Compound  Case  Functional  Remark  Segregation energy from the same sort of site in bulk NiSi (negative if bound) (most stable site) [eV]
Ag on the Si site at the (011) twin boundary in MnP-type NiSi  1.51 solutes per nm² of boundary  r2SCAN  not checked against measurements; the solute's site lies off the boundary plane  0.07